Simulation summary

According to r2SCAN, MnInSn (P4/nmm) has an enthalpy of formation of -0.05 eV per atom. At the r2SCAN level, Cd3Sc2Si3O12 (Ia-3d) shows a net spin moment of 0.00 μB per atom. According to derived from G0W0 with the Bethe-Salpeter equation (from r2SCAN), K2Li4S3 (I4/mmm) has a theoretical optical bandgap mismatch relative to a target of 5.2 eV of 0.16 eV. According to PBE, ScHfTaO6 (Cc) has a theoretical bandgap energy of 3.87 eV. According to r2SCAN+U, Mn3ScAl4O12 (Im-3) has a shear modulus G of 146 GPa and a Young's modulus of 363 GPa. According to r2SCAN, Ba3Fe2O6 (Cm) has a maximum magnetic moment on an individual atom of 3.46 μB, a J_s of 0.00 T and an energy gain of the FM state over the most stable alternative spin configuration of -246 meV per magnetic atom. According to PBE, MnIr3C (R3m) has a maximum magnetic moment on an individual atom of 2.68 μB, a J_s of 0.00 T, an absolute DOS spin polarization at E_F of 0.0 % and an energy gain of the FM state over the most stable alternative spin configuration of -254 meV per magnetic atom. At the HSE06 level, Ba2HfWO6 (Fm-3m) shows a theoretical bandgap energy of 0.00 eV. According to r2SCAN, Cs2Ni(PO4)(OH) (P21/m) has a theoretical bandgap energy of 2.55 eV. According to PBE, Eu2AlTaO6 (C2/m) has a ρ of 8.41 g cm⁻³, an energy above the convex hull of competing phases of -17 meV/atom and an atomization energy per atom of 6.43 eV per atom. According to DD-RSH-CAM, Li2P2S6 (C2/m) has a theoretical E_g^dir − E_g (DD-RSH-CAM) of 0.38 eV. At the r2SCAN+U level, RbCrCl3 (C2/c) shows an average volume per atom of 27.2 Å3/atom.